First-principles data

Formula  Symmetry  Functional  Remark  e15 [C/m²]  e22 [C/m²]  e31 [C/m²]  e33 [C/m²]
TiTaP3O12  R3c  r²SCAN  signs depend on the cell's orientation  0.02  0.03  -0.04  -0.07